DFT results

[HSE06 hybrid DFT] CoPtNiAl (space group R3m): calculated band-gap energy = 0.0 eV